First-principles data

We ran r2SCAN-D4/SMD//B3LYP-D4 on the aqueous reaction HfF₃-OSi(OH)₃ + HCl (Hf–O cleavage, Hf silicate cluster model) (3 further explicit waters, etchant at 1 mol/L, its parts already together, a path on which the metal first binds the new group) (remark: this method missed its lab check; the metal has fewer neighbors than in many solids, so may react far more easily than its film; the metal may hold too few waters; ωB97M-V's barriers on metals are below measured ones; forms with a further bridge, which can be much lower, were left out) and found that its Gibbs energy barrier at 25 °C (largest rise from the reactants or any minimum reached first) is 28.9 kJ/mol and its log10 of the Eyring rate per bond in s⁻¹ (25 °C, 1 mol/L of preassociated etchant) is 7.7.
When rupture of the Al–O bond of Al(OH)₂(H₂O)-OAl(OH)₂(H₂O) (a molecular model of Al₂O₃) on attack by acetic acid in water (3 further explicit waters, etchant at 1 mol/L, a path on which the metal first binds the new group) is calculated with r2SCAN-D4/SMD//B3LYP-D4 (remark: this method missed its lab check; the metal has fewer neighbors than in many solids, so may react far more easily than its film; the metal may hold too few waters; ωB97M-V's barriers on metals are below measured ones; forms with a further bridge, which can be much lower, were left out), the Gibbs energy barrier at 25 °C (largest rise from the reactants or any minimum reached first) is 52.2 kJ/mol and the log10 of the Eyring rate per bond in s⁻¹ (25 °C, 1 mol/L of etchant) is 3.6.
We ran ωB97M-V/SMD//B3LYP-D4 on the aqueous cleavage of the P-O bond of [PH(O)2-OCH2CH3]⁻ by OH⁻ (3 further explicit waters, etchant at 1 mol/L, associative path) (remark: this method missed its lab check; continuum solvation is poor at so high a charge) and found that its Gibbs energy barrier at 25 °C (largest rise from the reactants or any minimum reached first) is 117.1 kJ/mol, its log10 of the Eyring rate per bond in s⁻¹ (25 °C, 1 mol/L of etchant) is -7.7 and its log10 of the second-order Eyring rate constant per bond in L mol⁻¹ s⁻¹ (25 °C, dilute limit) is -7.7.
We ran ωB97M-V/SMD//B3LYP-D4 on SiGe etching by aqueous OH⁻ plus N(CH₃)₄⁺ (cluster GeH₂(SiH₃)-SiH₃, Ge-Si bond broken) (3 further explicit waters, etchant at 1 mol/L, its parts already together, direct path with no adduct) (remark: this method missed its lab check; ωB97M-V's barriers for Ge and SiGe are far above those from measured etch rates) and found that its Gibbs energy barrier at 25 °C (largest rise from the reactants or any minimum reached first) is 115.1 kJ/mol and its log10 of the Eyring rate per bond in s⁻¹ (25 °C, 1 mol/L of preassociated etchant) is -7.4.
When the aqueous cleavage of the Si-C bond of Si(CH2SiH3)2(OH)-CH2SiH3 (a cluster model of SiC or SiCO) by acid hydrolysis with H3O⁺ (3 further explicit waters, etchant at 1 mol/L, dissociative path) is calculated with ωB97M-V/C-PCM//B3LYP-D4 (remark: this method missed its lab check; probably too high, as the hydronium must stay beside the bond), the Gibbs energy barrier at 25 °C (largest rise from the reactants or any minimum reached first) is 154.0 kJ/mol and the log10 of the Eyring rate per bond in s⁻¹ (25 °C, 1 mol/L of etchant) is -14.2.
When the aqueous-phase reaction of the OH⁻ anion with the cyclic silicon nitride cluster Si(OH)₂NH(SiH₂NH)₂ that breaks the Si–N bond of Si(OH)₂-NH (3 further explicit waters, etchant at 1 mol/L, an alternative to the lowest path found, associative path) is calculated with PBE0-D3(BJ)/SMD//B3LYP-D4 (remark: this method missed its lab check; ωB97M-V's Si-N barriers are far below those from measured etch rates), the Gibbs energy barrier at 25 °C (largest rise from the reactants or any minimum reached first) is 55.5 kJ/mol.
When the H₃PO₄-induced splitting of the Si–N bond in a water-solvated silicon nitride cluster (Si(NHSiH₃)₂(OH)-NHSiH₃) (3 further explicit waters, etchant at 1 mol/L, an alternative to the lowest path found, associative path) is calculated with ωB97M-V/SMD//B3LYP-D4 (remark: this method missed its lab check; ωB97M-V's Si-N barriers are far below those from measured etch rates), the Gibbs energy barrier at 25 °C (largest rise from the reactants or any minimum reached first) is 50.3 kJ/mol.
When the aqueous cleavage of the P-O bond of PO(OH)2-OPO(OH)2 (a cluster model of phosphosilicate glass) by HF2⁻ (3 further explicit waters, etchant at 1 mol/L, associative path) is calculated with ωB97M-V/C-PCM//B3LYP-D4 (remark: this method missed its lab check), the Gibbs energy barrier at 25 °C (largest rise from the reactants or any minimum reached first) is 80.3 kJ/mol and the log10 of the Eyring rate per bond in s⁻¹ (25 °C, 1 mol/L of etchant) is -1.3.